Computed values

- Ti diffusion along the Σ7(321)[-111] STGB in fcc Al: DFT-r2SCAN (remark: this method missed its lab check) migration barrier of the Ti interstitial or interstitialcy (along [-111]) 1.34 eV, migration barrier of the Ti interstitial or interstitialcy (along [1-45]) 1.34 eV